compound, symmetry, system, method, result
HgCa4O5, "I4/m, #87", -, HSE06, cell volume per atom 13.9 Å^3/atom
MoTa3AsP3, "Amm2, #38", -, PET-OMAD-S (machine-learned potential), E_form -0.84 eV/atom
Ga2Au2Se3S, "Pm, #6", in the Au2Al2Se3S lattice, HSE06+D3, average nearest-neighbor distance ⟨dNN⟩ 2.367 angstrom; average Ga-site bond length (4 nearest neighbors) 2.399 angstrom
Al2MnTi, "P4/mmm, #123", -, r2SCAN, total magnetic moment per atom 0.77 μB/atom